monoclinic arsenic(III) selenide, Pt_As center, 4e Wyckoff site, 3 Se neighbours, mean distance 2.42 Å / r2SCAN+rVV10 / nearest-neighbour Pt–Se distance, charge state +1: 2.45 Å / Pt off-site displacement, q = +1: 0.55 Å / nearest-neighbour Pt–Se distance, charge state 0: 2.46 Å / Pt off-site displacement, q = 0: 0.52 Å / nearest-neighbour Pt–Se distance, charge state -1: 2.44 Å / Pt off-site displacement, q = -1: 0.54 Å